DFT results

We ran PBE on CsTl4Cl5 (P4/m) and found that its net magnetization is 0.00 μB per atom.
We ran an independent-particle absorption spectrum (r2SCAN, shifted to HSE06's gap) on scheelite-type potassium perrhenate (gap: HSE06, wavelength: 589, thickness: 500) and found that its computed absorption onset relative to the band gap is 0.16 eV, its spread of the absorption onset energy E_onset between polarisations is 0.03 eV, its abs. coeff. (589 nm) is 0.00 per μm, its photovoltaic efficiency limit for an absorber thickness of 500 nm is 0.0 %, its refractive index at a wavelength of 589 nm is 1.87 and its Δn at 589 nm is 0.004. Experiment gives it a refractive index of 1.643 (tetragonal, at 589 nm).
We ran HSE06 on the thallium magnesium tin selenide Tl2MgSnSe4 (I-42m, #121) and found that its computed energy band gap is 1.07 eV.
We ran r2SCAN+U on ZnMn3O4 (P3m1) and found that its enthalpy of formation is -1.89 eV atom⁻¹.
When γ-manganese oxyhydroxide (P2_1/c, #14) is calculated with r2SCAN+U, the mass density is 4.28 g/cm3 and the signed distance to the hull of all other phases (positive above) is -23 meV atom⁻¹. In experiments on MnO(OH) (P21/c), the density is 4.3 g/cm³ (manganite (γ)).
We ran r2SCAN+U fit to orders on NaFeO2 (Pna21) (transition: Néel) and found that its Weiss constant from a fit to ordered spin states is -1175 K, its width of the magnon spectrum from mapping the energies of magnetic orders onto a spin model is 117 meV and its magnon velocity from energy mapping is 35.6 km s⁻¹.
We ran r2SCAN+rVV10 on the lithium strontium magnesium nitride LiSr2Mg2N3 (R-3m, #166) and found that its V/N is 16.3 Å^3/atom.
We ran r2SCAN on the lanthanum manganese iron germanide La2Mn2FeGe5 (P4mm, #99) and found that its computed energy band gap is 0.00 eV.
When the chromium vanadium bromide CrVBr4 (C2/c, #15) is calculated with r2SCAN+U+rVV10, the enthalpy of formation is -1.08 eV atom⁻¹.
We ran r2SCAN+rVV10 on the yttrium bismuth selenide Y2Bi4Se9 (C2/m, #12) and found that its mass density is 6.58 g/cm3, its signed distance to the hull of all other phases (positive above) is 22 meV atom⁻¹ and its cohesive energy is 3.88 eV atom⁻¹.
We ran PBE on Ag5SbTe4 (Cmc21) and found that its enthalpy of formation is -0.05 eV atom⁻¹.
When IrTeBr (P6_3mc, #186) (compare: mixture) is calculated with PBE, the V_atom (PBE) is 29.85 Å^3/atom and the formation energy ΔE_f at the Perdew–Burke–Ernzerhof level is -0.229 eV atom⁻¹.
We ran r2SCAN+rVV10 on LaNCl (C2/m, #12) and found that its bulk modulus K is 37 GPa.
When intermetallic HfPdGa (P-62c, #190) is calculated with PBE, the mass density is 11.27 g/cm3, the signed distance to the hull of all other phases (positive above) is -53 meV atom⁻¹, the cohesive energy is 4.96 eV atom⁻¹ and the total DOS at the Fermi energy is 0.38 per eV per atom.
We ran PBE on cadmium telluride (P4/nmm, #129) and found that its mass density is 5.56 g/cm3, its signed distance to the hull of all other phases (positive above) is 125 meV atom⁻¹ and its cohesive energy is 1.92 eV atom⁻¹. As measured, CdTe (F-43m) has a density of 5.849 g/cm³. As measured, CdTe (zincblende, F-43m) has a cohesive energy of 2.08 eV per atom.
We ran r2SCAN on ClOF3 (Cm) and found that its net magnetization is 0.00 μB per atom.